Calculated properties

| Crystal | Space group | Method | Remark | Computed band-gap energy [eV] |
|---|---|---|---|---|
| Cd8S3Te5 | P3m1, #156 | DFT (PBEsol) | doubtful: the gap is so narrow that the bands may be crossed or inverted | 0.04 |